## Fe₃Ir₂Ni₅ in P3m1
MACE-MPA-0 (machine-learned potential) results
shear modulus (Hill average): 75.08 GPa
Young's modulus (Hill average): 200.2 GPa
elastic constant C11: 326.6 GPa
elastic constant C12: 180.1 GPa
elastic constant C13: 114.8 GPa
elastic constant C33: 332.2 GPa

## Ti₂NiAl₂ in R3m
SevenNet-0 (machine-learned potential) results
volume: 15.3 Å³ per atom

## CoPd₂ in I4/mmm
DFT (PBEsol) results
lowest optical phonon at the zone centre (negative if imaginary): 130.4 cm⁻¹

## MoPO₅ in C2/c, at 4 GPa
N12 results
largest spin moment on one atom: 0.829 μB

## LaAg2Ga2 in I4/mmm
PET-MAD-S 1.6 (machine-learned potential) results
elastic constant C44: 43.05 GPa
Poisson's ratio (Hill average): 0.335
longitudinal speed of sound in a polycrystal: 3.939 km/s
transverse speed of sound in a polycrystal: 1.964 km/s
elastic Debye temperature: 238.9 K

## CFN in Imm2
mTASK results
remark: doubtful
hole mass (harmonic mean over directions): 4.686 m_e

## Pu₂Pd₂In in P4/mbm
PET-OMat-S (machine-learned potential) results
remark: not the ground state
energy of formation: -0.56 eV per atom

## Na₂YSbO₄ in P2/m
DFT (PBEsol) results
lowest optical phonon at the zone centre (negative if imaginary): -153.4 cm⁻¹
mean electronic relative permittivity: 4.804
long-wavelength refractive index (mean over directions): 2.192

## Ta₃Fe₂Au in P4/mmm
DFT (PBEsol) results
energy of formation: -0.12 eV per atom

## IrNi₃Ge₂Si₂ in Pm
r2SCAN meta-GGA results
lattice constant a: 5.275 Å
lattice constant b: 3.414 Å
lattice constant c: 5.891 Å
density: 8.916 g/cm³
mean distance to the nearest neighbour: 2.333 Å
β of the conventional cell: 90.42 °

## ScAg₅As in P4/mmm
r2SCAN meta-GGA results
density of states within about 0.2 eV of the Fermi level: 0.515 states/eV per atom
shear modulus (Hill average): 21.45 GPa
Young's modulus (Hill average): 59.45 GPa
elastic constant C11: 108.6 GPa
elastic constant C12: 70.25 GPa
elastic constant C13: 78.57 GPa

## V₃WC₄ in P4/mmm
DFT (PBEsol) results
remark: without LO-TO splitting
top optical phonon: 724 cm⁻¹

## CoPt in R-3m, at 9 GPa
DFT (PBEsol) results
net moment: 1.03 μB per atom
experimental value: CoPt (CuAu type, P4/mmm) at ambient pressure: saturation moment per atom = 1 μB (0 K, ordered state)

## Nb4SnC3 in P63/mmc
DFT-LDA results
calculated band gap: 0.00 eV

## monoclinic CaGe₂O₅, at 4 GPa
GLLB-SC results
hole mass (harmonic mean over directions): 2.787 m_e

## CsIF6 in R-3m
MS2 results
onset of strong absorption (10 per μm): 4.033 eV
reflectance at 589 nm: 7.109 %
refractive index at 589 nm: 1.727
extinction coefficient at 589 nm: 0.000
refractive index at 193 nm: 1.962
extinction coefficient at 193 nm: 0.035

## Hf2PtNiSi2 in R3m
r2SCAN meta-GGA results
remark: doubtful
mean electron mass: 1.02 electron masses

## wurtz-stannite Cu₂CdSiSe₄
r²SCAN+D4 results
remark: doubtful: it includes the strain energy of another functional's geometry
energy of formation: -0.46 eV per atom

## As₄GeS₈ in F4̄3m
PBE0 results
calculated smallest direct gap: 2.810 eV
median energy of the optical transitions: 5.056 eV

## rocksalt NbC, -0.8% biaxial strain in the (110) plane
MS-PBEl results
density of states within about 0.2 eV of the Fermi level: 0.348 states/eV per atom
mean Fermi velocity: 8.455 10⁵ m/s
energy relative to the unstrained cell: 2.885 meV/atom
mean in-plane stress, positive in tension: -5.175 GPa

## Ti₂Ni₄AlGa in P4/mmm
HSE06 hybrid DFT results
remark: doubtful: it relaxed to a cell whose proportions differ from the given one's by over 8%
calculated band gap: 0.00 eV

## Na3CrO4 in I-42m
TM results
density of states within about 0.2 eV of the Fermi level: 0.404 states/eV per atom
spin polarisation near the Fermi level: 100 %
largest spin moment on one atom: 0.898 μB

## WPdNi6 in P4/mmm
PET-OMat-S (machine-learned potential) results
energy of formation: -0.05 eV per atom

## C₂H₁₂Ga₂N₂ in P2₁/c
PET-OMat-S+D3(BJ) (machine-learned potential) results
remark: without LO-TO splitting
top optical phonon: 3347 cm⁻¹